Within PBEsol, stannite CdCu$_{2}$SiTe$_{4}$ (ε = -3% along [100], all other strain components zero) is found to have a calculated band gap of 0.43 eV.
Al$_{3}$PSb$_{2}$ in I$\bar{4}$m2, tetragonal was studied in r²SCANh, where its calculated band gap equals 1.63 eV.
MnWPt10 in C2/m was studied in HSEsol (remark: not the ground state), where its calculated band gap equals 0.00 eV.
AlNaSe$_{2}$ in I4/mcm, tetragonal was studied in optB88-vdW, where its calculated band gap equals 2.24 eV.
Within PBEsol, Ta2V4CN2 in C2 (on the lattice of Ta2Nb4CN2) is found to have a calculated band gap of 0.00 eV.
Within r²SCAN+SOC, AuKRbAs in Ama2, orthorhombic is found to have a calculated band gap of 1.19 eV.
WF$_{5}$ in C2/c, monoclinic (+2.4% (001) biaxial strain) was studied in MS-PBEl, where its calculated band gap equals 0.00 eV.
Within MS-PBEl, Pd$_{2}$Al in I4/mmm, tetragonal is found to have a calculated band gap of 0.00 eV.